NbCuIn2 (P4/mmm), Ti substituting for Nb, 1 in 8 by r2SCAN+SOC -> energy of substitution -0.54 eV
RbKPt2O4 (Amm2) by DFT-PBEsol -> volume 20.8 Å³ per atom
(0 0 1) TlZnCl₃ surface (No. 12), 4.9 Å thick film by DFT (r2SCAN) -> EA 2.67 eV
CsRbH2Cl4 (I422), (100) surface, 10.7 Å film by DFT (LDA) (remark: doubtful: it includes the strain energy of another functional's geometry) -> surface energy 0.17 J m⁻²
ε-FeSi (P213) by DFT (LDA) -> calculated ε(lowest unoccupied) − ε(highest occupied) 0.122 eV
TaRhNi₄ (No. 216), neutral Rh-site vacancy (V_Rh), 24-atom supercell by DFT-PBEsol -> D(E) averaged from about 0.4 eV below to about 0.4 eV above EF 1.107 states/eV per atom
NbZn2Ga (P4/mmm) by r2SCAN+SOC -> D(E) averaged from about 0.4 eV below to about 0.4 eV above EF 0.211 states/eV per atom
(0 1 0) Cd₅S₃SeTe surface (No. 44), 6.4 Å thick film by hybrid DFT (HSE06) -> surface energy 0.35 J m⁻²
Fe₃As (No. 223), Pb at the As position (Pb_As), sublattice concentration 1/8 by PBEsol+DMFT -> largest screened d-shell local moment in the paramagnetic phase 1.670 μB, max. d-shell μ_inst 2.277 μB
W₂TiMoTe₈ (No. 25), neutral Te-site vacancy (V_Te) (next to 2 Mo and 1 W), pure-element reservoirs, 24-atom supercell by PET-MAD-S 1.6 (machine-learned potential) (remark: doubtful: it includes the strain energy of another functional's geometry) -> E_f 2.88 eV
Ga₇NiSb₈ (No. 42), pair in the close arrangement by DFT (LDA) (remark: doubtful: it includes the strain energy of another functional's geometry) -> defect–defect interaction energy (negative if attractive) -0.266 eV
Ba3InS4Cl (I4/mcm), neutral Li interstitial, 36-atom cell, from the pure elements by r2SCAN+D4 (remark: doubtful: it includes the strain energy of another functional's geometry) -> E_f 0.65 eV
La₂YSn (No. 123) by hybrid DFT (HSE06) -> bulk modulus K 46 GPa
(0 1 0) Ba₃MoO₆ surface (No. 12), 6.0 Å thick film by BEEF-vdW -> EA 2.55 eV
Na2Li2RuO4 (C2/m), Hg substituting for Li, 1 in 6 by hybrid DFT (HSE06) (remark: not the ground state) -> calculated ε(lowest unoccupied) − ε(highest occupied) 0.875 eV, cell spin magnetic moment 7 μB, largest local magnetic moment (spin contribution) 1.482 μB
(0 1 0) HfMoN₂ surface (No. 62), 6.0 Å thick film by hybrid DFT (HSE06) -> D(E) averaged from about 0.2 eV below to about 0.2 eV above EF 0.258 states/eV per atom
Pt₂Si₃ (No. 194), Ni at the Pt position (Ni_Pt), sublattice concentration 1/16 by AM05 (remark: doubtful: it includes the strain energy of another functional's geometry) -> energy of substitution 0.34 eV
Y₃AgAl₃Ge₂ (No. 157), neutral Y-site vacancy (V_Y), 27-atom supercell by DFT-PBEsol -> D(E) averaged from about 0.4 eV below to about 0.4 eV above EF 0.424 states/eV per atom
Ti4TaRu3Cu2 (Cm), neutral Ti vacancy (site 1 of 4), 30-atom cell by DFT (r2SCAN) -> average outward relaxation of the first-neighbor shell around the defect -0.084 Å, maximum atomic displacement in the host lattice 0.339 Å
ZnMn₂SnO₆ (No. 146), neutral Mn-site vacancy (V_Mn) (site 1 of 2), 40-atom supercell by DFT-PBEsol -> cell spin magnetic moment 25 μB, largest local magnetic moment (spin contribution) 3.602 μB
LaY₂In (No. 119), neutral La-site vacancy (V_La), pure-element reservoirs, 36-atom supercell by PET-MAD-S 1.6 (machine-learned potential) -> E_f 1.13 eV
(1 1 0) Y₃Te₂Se surface (No. 139), 5.9 Å thick film by r2SCAN+SOC -> WF 3.16 eV
NiPdTl₁₂ (No. 139) by DFT-PBEsol (remark: doubtful: the cell and its end members may not have kept one structure) -> enthalpy of mixing ΔH_mix from the P4/mmm end members PdTl₆ and NiTl₆ 0.257 meV atom⁻¹
(1 0 0) CaAu₂Si₂ surface (No. 139), 8.6 Å thick film by HSE12+SOC -> WF 4.29 eV
WMoS₂Se₂ (No. 10), two-dimensional crystal, 2-layer by HSE06+D3 -> EA 3.42 eV
(0 1 0) SrHN surface (No. 62), 5.8 Å thick film by DFT (LDA) -> EA 1.51 eV
(0 1 0) Ga₂Al₃As₃Sb₂ surface (No. 44), 8.3 Å thick film by DFT (r2SCAN) -> valence band maximum below the vacuum level 5.00 eV
marrite (AgPbAsS₃) by rev-vdW-DF2 (remark: doubtful: it includes the strain energy of another functional's geometry) -> enthalpy of formation -0.35 eV per atom
(1 0 0) CdZn₂O₃ surface (No. 119), 5.0 Å thick film by WC (remark: doubtful: it includes the strain energy of another functional's geometry) -> surface energy 1.20 J m⁻²
(0 0 1) TaNiGe surface (No. 62), 3.6 Å thick film by HSEsol -> D(E) averaged from about 0.2 eV below to about 0.2 eV above EF 0.505 states/eV per atom
(11-20) HgInPSe surface (No. 160), 8.4 Å thick film by BEEF-vdW (remark: doubtful: it includes the strain energy of another functional's geometry) -> surface energy 0.36 J m⁻²
La₂Co₂BC₃ (No. 1) by DFT-PBEsol -> volume 13.5 Å³ per atom